C$_4$H$_{12}$CuN$_2$O$_4$ (space group P2$_1$/c) by r²SCAN+rVV10 => avg. Bader vol. (N) 14.8 Å3, avg. Bader vol. (H) 4.4 Å3, avg. Bader vol. (Cu) 11.4 Å3, avg. Bader vol. (C) 7.4 Å3, avg. Bader vol. (O) 15.3 Å3
C$_{10}$H$_{12}$N$_4$OS (space group P$\bar{1}$) by r²SCAN+rVV10 => C 2p orbital occupancy per atom 2.7, centre of gravity of the occupied C 2p states with respect to the top of the valence band -5.30 eV, H 1s orbital occupancy per atom 0.6, centre of gravity of the occupied H 1s states with respect to the top of the valence band -6.10 eV, O 2p orbital occupancy per atom 4.2, centre of gravity of the occupied O 2p states with respect to the top of the valence band -5.08 eV